We ran r2SCAN+rVV10 with HSE06 band edges on cubic rubidium iodide (100) grown on c-BN(100) and found that its valence offset (film less substrate) is -0.56 eV and its conduction offset (film less substrate) is -1.75 eV.
We ran r2SCAN+rVV10 with HSE06 band edges on orthorhombic rhodium(III) oxide (010) grown on monoclinic calcium orthovanadate (100) and found that its valence offset (film less substrate) is 1.29 eV and its conduction offset (film less substrate) is -1.15 eV.
When spinel zinc thioaluminate (100) grown on sillenite Bi₁₂GeO₂₀(100) is calculated with r2SCAN+rVV10 with HSE06 band edges, the valence offset (film less substrate) is 1.11 eV.
We ran DFT-HSE06 on zinc-blende aluminum antimonide (110) grown on tetragonal copper gallium telluride (110) and found that its valence offset (film less substrate) is 0.07 eV.